Computed values

With HSE06 with r2SCAN's spin-orbit shift, we obtain for bismuth tellurochloride/germanium monosulfide bilayer (remark: unreliable, as it has next to no gap) a calculated energy gap of GeS of 2.38 eV and a calculated energy gap of BiTeCl of 1.54 eV.
Calculations on A-type sesquioxide-structured lanthanum oxide (0001) with a platinum(001) overlayer with r2SCAN+rVV10 yield a metal–substrate distance of 1.97 Å.
With HSE06 with spin–orbit coupling, we obtain for Si0.9375Sn0.0625/Si on Si0.9375Sn0.0625(001) a conduction band offset of Si with respect to Si0.9375Sn0.0625 of -0.139 eV, a valence band offset of Si0.9375Sn0.0625 with respect to Si of 0.0982 eV, a calculated energy gap of Si0.9375Sn0.0625 of 0.959 eV and a calculated energy gap of Si of 0.918 eV.
With r2SCAN+rVV10, we obtain for rhodium(110) on an AuSn(0001) substrate a work of separation W_sep of 3.54 J/m2, a closest atomic contact across the interface of 2.54 Å and a work function difference (Rh minus AuSn) of 0.194 eV.
Calculations on Mn3Fe2CoNi3 (space group Cmmm) with r²SCAN yield a magnetic moment of 2.40 μB/atom.
Calculations on a hafnium disulfide (0001)/cubic zirconia(111) heterostructure, coincidence cell 2 with r2SCAN+rVV10 with HSE06 band edges yield a valence band offset of HfS2 with respect to ZrO2 of 1.11 eV and a conduction band offset of HfS2 with respect to ZrO2 of -2.04 eV.
With r2SCAN+rVV10 with HSE06 band edges, we obtain for a lanthanum oxychloride (001)/AgIn5Se8(001) heterostructure a valence band offset of LaOCl with respect to AgIn5Se8 of -1.60 eV and a conduction band offset of LaOCl with respect to AgIn5Se8 of 2.82 eV.
Calculations on rubidium fluoride (100) on a barium oxide (100) substrate with r2SCAN+rVV10 yield a work of separation W_sep of 0.695 J/m2, a closest atomic contact across the interface of 2.80 Å and an interfacial dipole shift of -0.726 eV.